DFT results

GGA-PBEsol predicts that gamma-TeO2 in P212121, no. 19 (-1.2% axial strain in the [100] direction) has an energy relative to the unstrained cell of 0.336 meV/atom and a uniaxial stress, positive in tension of -0.595 GPa. CHGNet 0.3.0 (machine-learned potential) gives ordered FeAl1.5Ga0.5 in C2, no. 5 (+1% (001) biaxial strain, out-of-plane dimension fixed) an energy relative to the unstrained cell of 2.004 meV/atom and a mean in-plane stress, positive in tension of 2.274 GPa. PBEsol+U predicts that BaSrCu2S2F2 in P4mm, no. 99 ([110], [001] shear strain component = +2.4%) has an energy relative to the unstrained cell of 1.402 meV/atom and a shear stress of 1.067 GPa. r²SCAN predicts that HgZn3Se2Te2 in P3m1, no. 156 (+1.5% axial strain in the [11-20] direction) has an energy relative to the unstrained cell of 1.037 meV/atom and a uniaxial stress, positive in tension of 0.815 GPa. MEAM (force field) gives 10H-SiC in P3m1, no. 156 ((10-10) in-plane biaxial strain of +1%) an energy relative to the unstrained cell of 3.104 meV/atom and a mean in-plane stress, positive in tension of 4.748 GPa. PET-OMat-S (machine-learned potential) gives AlB2N3 in P63mc, no. 186 (-1.5% (0001) biaxial strain, out-of-plane dimension fixed) an energy relative to the unstrained cell of 7.582 meV/atom and a mean in-plane stress, positive in tension of -11.15 GPa. r²SCAN predicts that BeO in F-43m (+1% biaxial strain in the (110) plane) has an energy relative to the unstrained cell of 2.005 meV/atom and a mean in-plane stress, positive in tension of 5.178 GPa. LDA predicts that Cd2Zn2S3Te in R3m, no. 160 ((0001) in-plane biaxial strain of -1%) has an energy relative to the unstrained cell of 1.612 meV/atom and a mean in-plane stress, positive in tension of -1.120 GPa.